compound  symmetry  functional  enthalpy of formation [eV per atom]
ordered CsMg₀.₅Zn₀.₅TlF₄  Amm2  GGA-PBEsol  -2.52